Calculations on the band of the rock of CH3 bonded to Si (the highest in wavenumber of 3 such; 3 modes per cell) at the reacting site after the step Si-H* + SiMe3Cl → Si-SiMe3* + HCl on Si(100)-(2×1), with one H on each dimer atom (1.2 nm² cell) with PBEsol (remark: not checked against measurements; the product may have lower forms; rough, from few k-points) yield an infrared band strength per cell, summed over the two in-plane axes of 210 km/mol.
With PBEsol, we obtain for the band of the wag of NH2 bonded to two Si (one mode per cell) at the reacting site before the step N-MoF5* + NH3 → N-MoF4(NH2)* + HF (earlier: MoF6 binds at N-H and loses F as HF; one surface proton had also moved) on β-Si3N4(0001) with 6.0 NH2 and 6.0 NH per nm² (1.5 nm² cell) (remark: not checked against measurements; rough, from few k-points) an infrared band strength per cell, summed over the two in-plane axes of 230 km/mol.
With PBEsol, we obtain for the band of the rock of CH3 bonded to N (the 3rd highest in wavenumber of 3 such; 4 modes per cell) at the reacting site before the step O-H* + O-Hf(C5H5)(NMe2)2* → (O)2Hf(C5H5)(NMe2)* + HNMe2 (earlier: HfCp(NMe2)3 binds at O-H and loses NMe2 as HNMe2) on amorphous SiO₂ slab bearing 4.1 OH per square nanometer of surface (1.5 nm² surface cell) (remark: not checked against measurements; one small patch, and a learned potential made the glass) an IR intensity per cell from the dynamic dipole normal to the surface of 3.4 km/mol.
Calculations on the band of the bend of OH bonded to two Al (the 3rd highest in wavenumber of 3 such; one mode per cell) at the reacting site after the step O-H* + MoF6 → O-MoF5* + HF on hydroxylated α-Al2O3(0001), with 15.3 bridging OH per nm² (1.4 nm² cell) with r²SCAN+rVV10 (remark: not checked against measurements; the product may have lower forms) yield an IR intensity per cell from the dynamic dipole normal to the surface of 17 km/mol.
With rev-vdW-DF2, we obtain for the band of the O-H stretch of hydrogen-bonded OH bonded to Ge (one mode per cell) at the reacting site after the step O-H* + Hf(NEtMe)4 → O-Hf(NEtMe)3* + HNEtMe on Ge(100)-(2×1):H,OH (one of each per dimer, OH at the same end of every dimer in a row) (1.3 nm² surface cell) (remark: not checked against measurements; the product may have lower forms) an IR intensity per cell from the dynamic dipole normal to the surface of 300 km/mol.